Within DFT (PBEsol), Cs2CuF6 in Fm-3m (-1.5% biaxial strain in the (001) plane) is found to have a near-Fermi-level density of states (DOS, window half-width ≈ 0.2 eV) of 0.562 states/eV per atom, a spin polarisation near the Fermi level of 99.71 %, a maximum atom-resolved spin moment of 0.456 Bohr magnetons and a mean in-plane stress (negative in compression) of -0.244 GPa. Within PBE+D3, monoclinic magnesium zinc oxide MgZnO2 in Pm, No. 6 is found to have a theoretical band gap of 1.9 eV. As measured, Mg0.5Zn0.5O (alloy) has a band gap of 4.5 eV (film). tetragonal KGeI2Br in P4/mmm, No. 123 was studied in SevenNet-0 (machine-learned potential), where its heat of formation equals -1.0 eV per atom. hexagonal tungsten molybdenum nitride WMoN2 in P-6m2, No. 187 was studied in DFT (PBE), where its near-Fermi-level density of states (DOS, window half-width ≈ 0.2 eV) equals 0.568 states/eV per atom and its average Fermi velocity equals 6.053 10⁵ m/s. orthorhombic platinum gallium antimonide Pt2GaSb in Pmn2_1, No. 31 (under biaxial strain of -1.2% in the (001) plane) was studied in DFT (PBEsol), where its near-Fermi-level density of states (DOS, window half-width ≈ 0.2 eV) equals 0.264 states/eV per atom, its strain energy Es equals 3.249 meV/atom and its mean in-plane stress (negative in compression) equals -2.395 GPa. rhombohedral CrPC in R-3m, No. 166 was studied in vdW-DF-cx, where its heat of formation equals 0.4 eV per atom. cubic barium selenate in F-43m, No. 216 was studied in HSE06@PBE, where its theoretical band gap equals 5.2 eV. Ca2TiRuO6 in Pmm2 was studied in hybrid DFT (HSE06) (remark: doubtful), where its magnetic moment equals 0.2 μB per atom. Within DFT (PBE), rhombohedral silver tantalate in R-3c, No. 167 (remark: doubtful: it includes the strain energy of another functional's geometry) is found to have a heat of formation of -2.0 eV per atom. Within r2SCAN+D3(BJ)-ATM, rhombohedral zirconium tin sulfide ZrSn3S8 in R-3m, No. 166 (+0.8% [0001] uniaxial strain) is found to have a CBM effective mass of 0.45 m_e. Within DFT (PBE), tetragonal strontium zirconium indium nitride Sr3Zr3In2N2 in P-4m2, No. 115 (remark: doubtful: it includes the strain energy of another functional's geometry) is found to have a heat of formation of -0.5 eV per atom. Within DFT (PBEsol), hexagonal niobium tungsten molybdenum carbide NbW4MoC6 in P-6m2, No. 187 (under biaxial strain of -2% in the (0001) plane) is found to have a unit-cell edge length a of 2.859 Å, a c of 17.14 Å, a volumetric mass density of 13.64 g cm⁻³, a ⟨dNN⟩ of 2.168 Å, a shortest bond length from W to its first coordination sphere of 2.146 Å and a largest W–ligand distance in the first coordination shell of 2.192 Å. Within PBE+D3(BJ), rhombohedral hafnium zirconium titanium telluride HfZrTiTe6 in R3, No. 146 is found to have a theoretical band gap of 0.0 eV. monoclinic argentic oxide in P2_1/c, No. 14 (under biaxial strain of -0.8% in the (001) plane) was studied in DFT (PBE), where its largest Ag–ligand distance in the first coordination shell equals 2.134 Å and its strain perpendicular to the (001) plane equals 0.766 %. orthorhombic CoCuGa2 intermetallic in Pmn2_1, No. 31 was studied in DFT (PBE), where its volumetric mass density equals 8.154 g cm⁻³, its ⟨dNN⟩ equals 2.511 Å, its unit-cell edge length a equals 4.083 Å, its b equals 5.133 Å, its c equals 5.089 Å and its average distance from the Ga site to its 6 nearest neighbors equals 2.534 Å. TiV4Zn3 in Ibam was studied in DFT (PBE), where its heat of formation equals 0.1 eV per atom.